Calculated properties

Compound & Space group & Functional & Result \\
\hline
monoclinic ThB4O8 & C2/c, #15 & r2SCAN shifted to the HSE06 gap & refractive index at 589 nm (at 4° from a) 1.82; refractive index at 589 nm (along b) 1.83; refractive index at 589 nm (nearly perpendicular to the ab plane) 1.84 \\
monoclinic NaLiZn2H6 & C2/c, #15 & r2SCAN shifted to the HSE06 gap & refractive index at 589 nm (nearly perpendicular to the bc plane) 1.83; refractive index at 589 nm (along b) 1.85; refractive index at 589 nm (at 6° from c) 1.91 \\
tetragonal La2NTeF & I-4m2, #119 & r2SCAN shifted to the HSE06 gap & refractive index at 589 nm (across c) 2.87; refractive index at 589 nm (along c) 2.70 \\
orthorhombic RbLiLu2O4 & Cmcm, #63 & r2SCAN shifted to the HSE06 gap & refractive index at 589 nm (along a) 1.91; refractive index at 589 nm (along b) 1.88; refractive index at 589 nm (along c) 1.89 \\
triclinic Li4Mn5O10 & P-1, #2 & r2SCAN+U shifted to the HSE06 gap & refractive index at 589 nm (at 40° from b) 2.01; refractive index at 589 nm (at 56° from a) 2.22; refractive index at 589 nm (at 38° from c) 2.43 \\
hexagonal ScGaS2 & P6_3/mmc, #194 & r2SCAN shifted to the HSE06 gap & refractive index at 589 nm (across c) 3.11; refractive index at 589 nm (along c) 3.35 \\
triclinic C28H24N6NiO4S4 & P-1, #2 & r2SCAN+rVV10 shifted to the HSE06 gap & refractive index at 589 nm (at 46° from a) 1.42; refractive index at 589 nm (at 18° from b) 2.28; refractive index at 589 nm (at 30° from c) 2.38 \\
orthorhombic Rb2PrCl5 & Pnma, #62 & r2SCAN+rVV10 shifted to the HSE06 gap & refractive index at 589 nm (along a) 1.73; refractive index at 589 nm (along b) 1.74; refractive index at 589 nm (along c) 1.74 \\
monoclinic C9H15NO & P2_1, #4 & r2SCAN+rVV10 shifted to the HSE06 gap & refractive index at 589 nm (at 37° from c) 1.58; refractive index at 589 nm (at 45° from a) 1.64; refractive index at 589 nm (along b) 1.64 \\
orthorhombic Cs2PdI2Cl2 & Pmm2, #25 & r2SCAN+rVV10 shifted to the HSE06 gap & refractive index at 589 nm (along a) 1.70; refractive index at 589 nm (along b) 2.05; refractive index at 589 nm (along c) 1.98 \\
trigonal Cs3BiU2S9 & P-3m1, #164 & r2SCAN+rVV10 shifted to the HSE06 gap & refractive index at 589 nm (across c) 2.76; refractive index at 589 nm (along c) 3.19 \\
tetragonal Tl4HgBr6 & P4/mnc, #128 & r2SCAN+rVV10 shifted to the HSE06 gap & refractive index at 589 nm (across c) 2.38; refractive index at 589 nm (along c) 2.47 \\